TiRuPt (Amm2, #38) was studied in r2SCAN, where its formation energy from the elements equals -0.7 eV atom⁻¹.

LaPd₂P₂ (I4/mmm, #139) was studied in r2SCAN, where its formation energy from the elements equals -1.1 eV atom⁻¹.

Cs₂H₆TeO₆Cl₂ (P2₁/c, #14) was studied in r2SCAN, where its formation energy from the elements equals -1.3 eV atom⁻¹.

Sr₂Pd₅In₄ (Fmmm, #69) was studied in r2SCAN, where its formation energy from the elements equals -0.7 eV atom⁻¹.

Fe2CoRh (P4/mmm) was studied in r2SCAN, where its formation energy from the elements equals -0.2 eV atom⁻¹.

Within r2SCAN, Nb₆FeP₂ (P6̄2m, #189) is found to have a formation energy from the elements of -0.5 eV atom⁻¹.

Within r2SCAN, MgCm2IrO6 (P21/c) is found to have a formation energy from the elements of -2.6 eV atom⁻¹.

Within r2SCAN+rVV10, KEuZnS₃ (Cmcm, #63) is found to have a formation energy from the elements of -1.5 eV atom⁻¹.

Ba₂Mg₃Cu₂ (C2/m, #12) was studied in r2SCAN, where its formation energy from the elements equals 0.0 eV atom⁻¹.

Within r2SCAN, GdCuAl2 (Cmmm) is found to have a formation energy from the elements of -0.5 eV atom⁻¹.

CsKH4 (P1) was studied in r2SCAN, where its formation energy from the elements equals -0.1 eV atom⁻¹.

Ni₁₃Ga₃Ge₆ (P3₁21, #152) was studied in r2SCAN, where its formation energy from the elements equals -0.3 eV atom⁻¹.

LaZn₃In (Cmme, #67) was studied in r2SCAN, where its formation energy from the elements equals -0.4 eV atom⁻¹.

Na2CaTiO4 (I-42m) was studied in r2SCAN, where its formation energy from the elements equals -2.7 eV atom⁻¹.

Within r2SCAN+rVV10, Ba₂Y₃Se₆ (C2/m, #12) is found to have a formation energy from the elements of -2.3 eV atom⁻¹.

Within r2SCAN, Sc12Co6Sn (Im-3) is found to have a formation energy from the elements of -0.3 eV atom⁻¹.

Cs₃TlMg₂Br₈ (P3̄m1, #164) was studied in r2SCAN+rVV10, where its formation energy from the elements equals -1.7 eV atom⁻¹.

CuMg₁₄NiO₁₆ (Pmmm, #47) was studied in r2SCAN+U, where its formation energy from the elements equals -2.8 eV atom⁻¹.

Y₁₂MgFe₆ (Im3̄, #204) was studied in r2SCAN, where its formation energy from the elements equals 0.1 eV atom⁻¹.

Mg5Ir6Si (Immm) was studied in r2SCAN, where its formation energy from the elements equals -0.5 eV atom⁻¹.

Within r2SCAN, CaLa₂In₃ (P3̄m1, #164) is found to have a formation energy from the elements of -0.6 eV atom⁻¹.

Within r2SCAN, La3BiO4Cl4 (Amm2) is found to have a formation energy from the elements of -3.0 eV atom⁻¹.

Ta₂VMn (P4/mmm, #123) was studied in r2SCAN, where its formation energy from the elements equals 0.0 eV atom⁻¹.

IrPdB (P2₁/m, #11) was studied in r2SCAN, where its formation energy from the elements equals -0.3 eV atom⁻¹.